Computed values

compound & symmetry & case & method & mean radial displacement of the defect's first coordination shell (positive outward) [Å] & maximum host-atom displacement Δr_max [Å] \\
\hline
Mg3Hf2TaN6 & C2/m & neutral Mg vacancy (site 1 of 2), 36-atom cell & r2SCAN & 0.105 & 0.121 \\